Task: estimate the r2SCAN result for rhombohedral F₆RhSc [R-3].
Answer: vibrational Helmholtz energy A_vib at 50 K 57 meV per atom, vibrational Helmholtz energy A_vib at 100 K 55 meV per atom, vibrational Helmholtz energy A_vib at 200 K 45 meV per atom, vibrational Helmholtz energy A_vib at 298 K 26 meV per atom, vibrational Helmholtz energy A_vib at 600 K -70 meV per atom and vibrational Helmholtz energy A_vib at 1000 K -254 meV per atom

Q: What does r2SCAN+rVV10 give for tetragonal Br₅KPb₂ [I4/mcm]?
A: The vibrational Helmholtz energy A_vib at 50 K is 13 meV per atom, the vibrational Helmholtz energy A_vib at 100 K is 3 meV per atom, the vibrational Helmholtz energy A_vib at 200 K is -32 meV per atom, the vibrational Helmholtz energy A_vib at 298 K is -80 meV per atom, the vibrational Helmholtz energy A_vib at 600 K is -270 meV per atom and the vibrational Helmholtz energy A_vib at 1000 K is -582 meV per atom.

Task: estimate the r2SCAN+rVV10 result for monoclinic GaInSe₂Te₂Zn [C2].
Answer: vibrational Helmholtz energy A_vib at 50 K 24 meV per atom, vibrational Helmholtz energy A_vib at 100 K 18 meV per atom, vibrational Helmholtz energy A_vib at 200 K -7 meV per atom, vibrational Helmholtz energy A_vib at 298 K -44 meV per atom, vibrational Helmholtz energy A_vib at 600 K -199 meV per atom and vibrational Helmholtz energy A_vib at 1000 K -465 meV per atom

Task: estimate the r2SCAN result for ScNi4Au [F-43m].
Answer: vibrational Helmholtz energy A_vib at 50 K 33 meV per atom, vibrational Helmholtz energy A_vib at 100 K 30 meV per atom, vibrational Helmholtz energy A_vib at 200 K 12 meV per atom, vibrational Helmholtz energy A_vib at 298 K -16 meV per atom, vibrational Helmholtz energy A_vib at 600 K -144 meV per atom and vibrational Helmholtz energy A_vib at 1000 K -374 meV per atom

Q: What does r2SCAN+rVV10 give for monoclinic NH₄NaPO₃F·H₂O [Pc]?
A: The vibrational Helmholtz energy A_vib at 50 K is 185 meV per atom, the vibrational Helmholtz energy A_vib at 100 K is 184 meV per atom, the vibrational Helmholtz energy A_vib at 200 K is 177 meV per atom, the vibrational Helmholtz energy A_vib at 298 K is 165 meV per atom, the vibrational Helmholtz energy A_vib at 600 K is 103 meV per atom and the vibrational Helmholtz energy A_vib at 1000 K is -21 meV per atom.

Q: What does r2SCAN+rVV10 give for hexagonal Ba₂Bi₂Mn₂O [P6₃/mmc]?
A: The vibrational Helmholtz energy A_vib at 50 K is 25 meV per atom, the vibrational Helmholtz energy A_vib at 100 K is 19 meV per atom, the vibrational Helmholtz energy A_vib at 200 K is -7 meV per atom, the vibrational Helmholtz energy A_vib at 298 K is -44 meV per atom, the vibrational Helmholtz energy A_vib at 600 K is -201 meV per atom and the vibrational Helmholtz energy A_vib at 1000 K is -468 meV per atom.

Q: What does r2SCAN+rVV10 give for rhombohedral CeRbSe₂ [R-3m]?
A: The vibrational Helmholtz energy A_vib at 50 K is 19 meV per atom, the vibrational Helmholtz energy A_vib at 100 K is 12 meV per atom, the vibrational Helmholtz energy A_vib at 200 K is -15 meV per atom, the vibrational Helmholtz energy A_vib at 298 K is -55 meV per atom, the vibrational Helmholtz energy A_vib at 600 K is -221 meV per atom and the vibrational Helmholtz energy A_vib at 1000 K is -500 meV per atom.

Task: estimate the r2SCAN result for AlB2-type HfB2 [P6/mmm].
Answer: vibrational Helmholtz energy A_vib at 50 K 89 meV per atom, vibrational Helmholtz energy A_vib at 100 K 88 meV per atom, vibrational Helmholtz energy A_vib at 200 K 82 meV per atom, vibrational Helmholtz energy A_vib at 298 K 71 meV per atom, vibrational Helmholtz energy A_vib at 600 K 4 meV per atom and vibrational Helmholtz energy A_vib at 1000 K -136 meV per atom

Task: estimate the r2SCAN+rVV10 result for C4H12N2S2Zn [C2/c].
Answer: vibrational Helmholtz energy A_vib at 50 K 226 meV per atom, vibrational Helmholtz energy A_vib at 100 K 224 meV per atom, vibrational Helmholtz energy A_vib at 200 K 218 meV per atom, vibrational Helmholtz energy A_vib at 298 K 208 meV per atom, vibrational Helmholtz energy A_vib at 600 K 158 meV per atom and vibrational Helmholtz energy A_vib at 1000 K 57 meV per atom

Task: estimate the r2SCAN result for orthorhombic B₄O₇Pb [Pmn2₁].
Answer: vibrational Helmholtz energy A_vib at 50 K 117 meV per atom, vibrational Helmholtz energy A_vib at 100 K 116 meV per atom, vibrational Helmholtz energy A_vib at 200 K 111 meV per atom, vibrational Helmholtz energy A_vib at 298 K 102 meV per atom, vibrational Helmholtz energy A_vib at 600 K 48 meV per atom and vibrational Helmholtz energy A_vib at 1000 K -72 meV per atom

Q: What does r2SCAN+rVV10 give for monoclinic FeKSe₂ [C2/c]?
A: The vibrational Helmholtz energy A_vib at 50 K is 25 meV per atom, the vibrational Helmholtz energy A_vib at 100 K is 19 meV per atom, the vibrational Helmholtz energy A_vib at 200 K is -5 meV per atom, the vibrational Helmholtz energy A_vib at 298 K is -41 meV per atom, the vibrational Helmholtz energy A_vib at 600 K is -194 meV per atom and the vibrational Helmholtz energy A_vib at 1000 K is -457 meV per atom.

Q: What does r2SCAN+rVV10 give for tetragonal Br₂Ca₂CuO₂ [I4/mmm]?
A: The vibrational Helmholtz energy A_vib at 50 K is 41 meV per atom, the vibrational Helmholtz energy A_vib at 100 K is 38 meV per atom, the vibrational Helmholtz energy A_vib at 200 K is 22 meV per atom, the vibrational Helmholtz energy A_vib at 298 K is -4 meV per atom, the vibrational Helmholtz energy A_vib at 600 K is -125 meV per atom and the vibrational Helmholtz energy A_vib at 1000 K is -343 meV per atom.

Q: What does r2SCAN give for monoclinic Ba₂MgO₃ [C2/c]?
A: The vibrational Helmholtz energy A_vib at 50 K is 47 meV per atom, the vibrational Helmholtz energy A_vib at 100 K is 44 meV per atom, the vibrational Helmholtz energy A_vib at 200 K is 29 meV per atom, the vibrational Helmholtz energy A_vib at 298 K is 4 meV per atom, the vibrational Helmholtz energy A_vib at 600 K is -110 meV per atom and the vibrational Helmholtz energy A_vib at 1000 K is -319 meV per atom.

Q: What does r2SCAN+rVV10 give for zinc blende HgSe?
A: The vibrational Helmholtz energy A_vib at 50 K is 15 meV per atom, the vibrational Helmholtz energy A_vib at 100 K is 4 meV per atom, the vibrational Helmholtz energy A_vib at 200 K is -33 meV per atom, the vibrational Helmholtz energy A_vib at 298 K is -82 meV per atom, the vibrational Helmholtz energy A_vib at 600 K is -274 meV per atom and the vibrational Helmholtz energy A_vib at 1000 K is -590 meV per atom.

Q: What does r2SCAN give for trigonal Cd₂P₂Sr [P-3m1]?
A: The vibrational Helmholtz energy A_vib at 50 K is 28 meV per atom, the vibrational Helmholtz energy A_vib at 100 K is 23 meV per atom, the vibrational Helmholtz energy A_vib at 200 K is 2 meV per atom, the vibrational Helmholtz energy A_vib at 298 K is -31 meV per atom, the vibrational Helmholtz energy A_vib at 600 K is -175 meV per atom and the vibrational Helmholtz energy A_vib at 1000 K is -425 meV per atom.

Task: estimate the r2SCAN+U result for orthorhombic MoO₄P [Cmcm].
Answer: vibrational Helmholtz energy A_vib at 50 K 93 meV per atom, vibrational Helmholtz energy A_vib at 100 K 92 meV per atom, vibrational Helmholtz energy A_vib at 200 K 85 meV per atom, vibrational Helmholtz energy A_vib at 298 K 73 meV per atom, vibrational Helmholtz energy A_vib at 600 K 4 meV per atom and vibrational Helmholtz energy A_vib at 1000 K -138 meV per atom

Q: What does r2SCAN+rVV10 give for orthorhombic Ag₂Cs₂HfS₄ [C222]?
A: The vibrational Helmholtz energy A_vib at 50 K is 26 meV per atom, the vibrational Helmholtz energy A_vib at 100 K is 19 meV per atom, the vibrational Helmholtz energy A_vib at 200 K is -8 meV per atom, the vibrational Helmholtz energy A_vib at 298 K is -46 meV per atom, the vibrational Helmholtz energy A_vib at 600 K is -205 meV per atom and the vibrational Helmholtz energy A_vib at 1000 K is -475 meV per atom.

Task: estimate the r2SCAN result for cubic La₂O₇Zr₂ [Fd-3m].
Answer: vibrational Helmholtz energy A_vib at 50 K 57 meV per atom, vibrational Helmholtz energy A_vib at 100 K 55 meV per atom, vibrational Helmholtz energy A_vib at 200 K 45 meV per atom, vibrational Helmholtz energy A_vib at 298 K 25 meV per atom, vibrational Helmholtz energy A_vib at 600 K -71 meV per atom and vibrational Helmholtz energy A_vib at 1000 K -255 meV per atom

Task: estimate the r2SCAN+rVV10 result for orthorhombic La₂Se₅Zr [Pnma].
Answer: vibrational Helmholtz energy A_vib at 50 K 24 meV per atom, vibrational Helmholtz energy A_vib at 100 K 20 meV per atom, vibrational Helmholtz energy A_vib at 200 K -3 meV per atom, vibrational Helmholtz energy A_vib at 298 K -37 meV per atom, vibrational Helmholtz energy A_vib at 600 K -186 meV per atom and vibrational Helmholtz energy A_vib at 1000 K -443 meV per atom

Task: estimate the r2SCAN result for monoclinic AgCu₂F₆ [C2/m].
Answer: vibrational Helmholtz energy A_vib at 50 K 44 meV per atom, vibrational Helmholtz energy A_vib at 100 K 41 meV per atom, vibrational Helmholtz energy A_vib at 200 K 27 meV per atom, vibrational Helmholtz energy A_vib at 298 K 3 meV per atom, vibrational Helmholtz energy A_vib at 600 K -111 meV per atom and vibrational Helmholtz energy A_vib at 1000 K -320 meV per atom

Task: estimate the r2SCAN result for hexagonal Ga₂O₉Se₃ [P6₃/m].
Answer: vibrational Helmholtz energy A_vib at 50 K 71 meV per atom, vibrational Helmholtz energy A_vib at 100 K 69 meV per atom, vibrational Helmholtz energy A_vib at 200 K 60 meV per atom, vibrational Helmholtz energy A_vib at 298 K 44 meV per atom, vibrational Helmholtz energy A_vib at 600 K -41 meV per atom and vibrational Helmholtz energy A_vib at 1000 K -208 meV per atom

Task: estimate the r2SCAN+rVV10 result for rhombohedral Ba₃S₆TlU [R-3c].
Answer: vibrational Helmholtz energy A_vib at 50 K 26 meV per atom, vibrational Helmholtz energy A_vib at 100 K 20 meV per atom, vibrational Helmholtz energy A_vib at 200 K -5 meV per atom, vibrational Helmholtz energy A_vib at 298 K -40 meV per atom, vibrational Helmholtz energy A_vib at 600 K -192 meV per atom and vibrational Helmholtz energy A_vib at 1000 K -454 meV per atom

Q: What does r2SCAN+U give for Co2FeGeO6 [R3]?
A: The vibrational Helmholtz energy A_vib at 50 K is 75 meV per atom, the vibrational Helmholtz energy A_vib at 100 K is 74 meV per atom, the vibrational Helmholtz energy A_vib at 200 K is 68 meV per atom, the vibrational Helmholtz energy A_vib at 298 K is 56 meV per atom, the vibrational Helmholtz energy A_vib at 600 K is -17 meV per atom and the vibrational Helmholtz energy A_vib at 1000 K is -167 meV per atom.

Task: estimate the r2SCAN+U result for brannerite-type MnV2O6 [C2/m].
Answer: vibrational Helmholtz energy A_vib at 50 K 73 meV per atom, vibrational Helmholtz energy A_vib at 100 K 72 meV per atom, vibrational Helmholtz energy A_vib at 200 K 64 meV per atom, vibrational Helmholtz energy A_vib at 298 K 48 meV per atom, vibrational Helmholtz energy A_vib at 600 K -34 meV per atom and vibrational Helmholtz energy A_vib at 1000 K -197 meV per atom